A neutral silver-site vacancy (VAg) in Zr$_{5}$AgSn$_{3}$ (#193) (supercell of 36 atoms) was studied in HSE06, where its density of states N(E) averaged over approximately E$_{F}$ ± 0.4 eV equals 0.559 states/eV per atom.
Within PBEsol, the (0001) face of FeCo$_{2}$Ni$_{2}$ (#166) (10.1 Å thick film) is found to have a surface energy of 2.78 J m-2.
A neutral carbon-on-tin antisite defect (CSn) in SnSi$_{5}$C$_{6}$ (#25) (supercell of 72 atoms) was studied in DD-PBE0, where its theoretical widest band gap in the vicinity of the Fermi level equals 1.983 eV and its theoretical energy gap between occupied and unoccupied states equals 1.983 eV.
Strontium-site barium (BaSr) (8-fold site) in Sr$_{3}$SiO$_{5}$ (tristrontium silicate) (#140) (1/12 substitution) was studied in SevenNet-0 (machine-learned potential), where its ΔE$_{sub}$ equals 0.58 eV.
Within MACE-MPA-0 (machine-learned potential), Ga$_{3}$Al$_{2}$As$_{2}$Sb$_{3}$ (#119) is found to have a lowest zone-centre optic mode frequency (negative when imaginary) of 47.93 cm-1.
Zr$_{4}$CO (#30) was studied in MS-PBEl, where its density of states N(E) averaged over approximately E$_{F}$ ± 0.4 eV equals 0.719 states/eV per atom.
Within MACE-MPA-0 (machine-learned potential), HfZrO (#65) is found to have a volume of 15.9 Å³ per atom.
Palladium-site lithium (LiPd) (site 2 of 2) in Ti$_{3}$Pd$_{4}$Ag (#51) (1/16 substitution) was studied in r2SCAN, where its a-axis lattice constant equals 9.115 Å, its lattice parameter b equals 5.689 Å, its unit-cell parameter c equals 4.776 Å, its average nearest-neighbor distance at the 12-coordinate dopant site equals 2.810 Å and its lattice volume change on a per-atom basis equals 0.050 %.